Calculated properties

| crystal | case | functional | result |
|---|---|---|---|
| second intermediate in the aqueous cleavage of the Si-N bond of Si(NH2)2(OH)-NHSiH3 (a cluster model of silicon nitride) by OH⁻ with N(CH3)4⁺ | 3 further explicit waters, etchant at 1 mol/L, its parts already together, associative path; at this point: adduct | ωB97M-V/SMD//B3LYP-D4 | Si–N(leaving group) Wiberg bond index 0.36; IAO charge on the central Si atom 1.75 e; IAO charge q(N) of the leaving atom -0.96 e |
| first intermediate in the aqueous cleavage of the Si-N bond of Si(NH2)3-NHSi(NH2)3 (a cluster model of silicon nitride) by water | 3 further explicit waters, in pure water, associative path; at this point: adduct | ωB97M-V/SMD//B3LYP-D4 | Si–N(leaving group) Wiberg bond index 0.73; IAO charge on the central Si atom 1.72 e; IAO charge q(N) of the leaving atom -1.19 e; Wiberg index of the Si–O bond just formed 0.62 |
| sixth intermediate in the aqueous cleavage of the Si-N bond of Si(NH2)3-NHSi(NH2)3 (a cluster model of silicon nitride) by HF with H3O⁺ | 3 further explicit waters, etchant at 1 mol/L, its parts already together, associative path; at this point: adduct | ωB97M-V/SMD//B3LYP-D4 | Si–N(leaving group) Wiberg bond index 0.50; IAO charge on the central Si atom 1.78 e; IAO charge q(N) of the leaving atom -0.98 e |
| transition state 2 of the SiF3-NHSiH3 + HF2⁻ reaction in water (Si-N cleavage, silicon nitride cluster model) | 3 further explicit waters, etchant at 1 mol/L, associative path; at this point: H transfer | ωB97M-V/SMD//B3LYP-D4 | Si–N(leaving group) Wiberg bond index 0.62; IAO charge on the central Si atom 2.03 e; IAO charge q(N) of the leaving atom -1.07 e |
| fifth intermediate in the aqueous cleavage of the Si-N bond of Si(NH2)2F-NHSiH3 (a cluster model of silicon nitride) by acid hydrolysis with H3O⁺ | 3 further explicit waters, etchant at 1 mol/L, associative path; at this point: adduct | ωB97M-V/SMD//B3LYP-D4 | Si–N(leaving group) Wiberg bond index 0.45; IAO charge on the central Si atom 1.82 e; IAO charge q(N) of the leaving atom -0.93 e |
| first intermediate of aqueous Si-N bond cleavage by H2O, assisted by NH3, in SiF3-NHSiH3 (silicon nitride cluster model) | 3 further explicit waters, etchant at 1 mol/L, associative path; at this point: adduct | ωB97M-V/SMD//B3LYP-D4 | Si–N(leaving group) Wiberg bond index 0.79; IAO charge on the central Si atom 1.98 e; IAO charge q(N) of the leaving atom -1.20 e; Wiberg index of the Si–O bond just formed 0.42 |
| third transition state in the aqueous cleavage of the Si-N bond of Si(NH2)2F-NH2 (a cluster model of silicon nitride) by acid hydrolysis with H3O⁺ | 3 further explicit waters, etchant at 1 mol/L, associative path; at this point: 2 H transfers | ωB97M-V/SMD//B3LYP-D4 | Si–N(leaving group) Wiberg bond index 0.42; IAO charge on the central Si atom 1.82 e; IAO charge q(N) of the leaving atom -0.77 e |
| second intermediate for Si-N bond breaking in wet etching of silicon nitride by aqueous HF2⁻ (cluster model Si(NHSiH3)2(NH2)-NH2) | 3 further explicit waters, etchant at 1 mol/L, associative path; at this point: adduct | ωB97M-V/SMD//B3LYP-D4 | Si–N(leaving group) Wiberg bond index 0.43; IAO charge on the central Si atom 1.75 e; IAO charge q(N) of the leaving atom -0.77 e; Wiberg index of the Si–F bond just formed 0.45 |
| first transition state for cleavage of the Si-N bond in the silicon nitride cluster model Si(OH)3-NHSiH3 by aqueous NH2O⁻ | 3 further explicit waters, etchant at 1 mol/L, associative path; at this point: Si-O forms | ωB97M-V/SMD//B3LYP-D4 | Si–N(leaving group) Wiberg bond index 0.74; IAO charge on the central Si atom 1.83 e; IAO charge q(N) of the leaving atom -1.20 e; Wiberg bond index of the forming Si–O bond 0.21 |
| the second transition state in the aqueous cleavage of the Si-N bond of Si(NHSiH3)3-NH2 (a cluster model of silicon nitride) by OH⁻ with N(CH3)4⁺ | 3 further explicit waters, etchant at 1 mol/L, its parts already together, associative path; at this point: H transfer | ωB97M-V/SMD//B3LYP-D4 | Si–N(leaving group) Wiberg bond index 0.52; IAO charge on the central Si atom 1.69 e; IAO charge q(N) of the leaving atom -0.91 e |
| first intermediate in the aqueous cleavage of the Si-N bond of Si(NH2)3-N(SiH3)2 (a cluster model of silicon nitride) by HF2⁻ with NH4⁺ | 3 further explicit waters, etchant at 1 mol/L, its parts already together, associative path; at this point: adduct | ωB97M-V/SMD//B3LYP-D4 | Si–N(leaving group) Wiberg bond index 0.69; IAO charge on the central Si atom 1.75 e; IAO charge q(N) of the leaving atom -1.33 e; Wiberg index of the Si–F bond just formed 0.47 |
| first transition state in the aqueous cleavage of the Si-N bond of Si(NH2)-NH at a corner of the cage Si4(NH)6, whose other corners bear H (a cluster model of silicon nitride) by acid hydrolysis with H3O⁺ | 3 further explicit waters, etchant at 1 mol/L, associative path; at this point: Si-O forms | ωB97M-V/SMD//B3LYP-D4 | Si–N(leaving group) Wiberg bond index 0.51; IAO charge on the central Si atom 1.73 e; IAO charge q(N) of the leaving atom -0.95 e; Wiberg bond index of the forming Si–O bond 0.13 |